Computed values

BaSrNi2O6 [P-6m2] / r2SCAN+rVV10 (remark: doubtful: the cell and its end members may not have kept one structure) / ΔE_mix vs. P63/mmc BaNiO₃ and P63/mmc SrNiO₃ 13.29 meV atom⁻¹